Calculated properties

monoclinic NaO2Cl [C2/c, #15], +1% uniaxial strain along [001], other dimensions held | DFT-PBEsol | elastic strain energy: 0.283 meV atom⁻¹ | uniaxial stress (+ tensile, − compressive): 0.597 GPa
tetragonal yttrium orthoniobate [I4_1/a, #88], -1.5% uniaxial strain along [001] | r2SCAN+D3(BJ) | elastic strain energy: 1.768 meV atom⁻¹ | uniaxial stress (+ tensile, − compressive): -3.124 GPa
alpha-PbO2-type germanium oxide, +1.8% shear strain between [001] and [010] | TM | elastic strain energy: 1.427 meV atom⁻¹ | τ_shear: 2.231 GPa
cubic magnesium methanide (Mg2C) [Fm-3m, #225], +1.5% biaxial strain in the (001) plane | DFT-PBEsol | elastic strain energy: 4.453 meV atom⁻¹ | avg. in-plane stress (+ = tension): 4.012 GPa
monoclinic Fe2Al3Ga [C2, #5], +0.5% biaxial strain in the (001) plane | DFT-PBEsol | elastic strain energy: 0.621 meV atom⁻¹ | avg. in-plane stress (+ = tension): 1.567 GPa
InAlPAs [R3m], +3% biaxial strain in the (0001) plane, other dimensions held | DFT-PBEsol | elastic strain energy: 21.00 meV atom⁻¹ | avg. in-plane stress (+ = tension): 4.450 GPa
tetragonal MgZnSn2As4 [I-4, #82], +2% biaxial strain in the (100) plane, other dimensions held | DFT-PBEsol | elastic strain energy: 7.657 meV atom⁻¹ | avg. in-plane stress (+ = tension): 2.221 GPa
2H-tungsten(IV) selenide, +1.5% shear strain between [11-20] and [0001] | PET-OMAD-S+D3(BJ) (machine-learned potential) | elastic strain energy: 0.367 meV atom⁻¹ | τ_shear: 0.411 GPa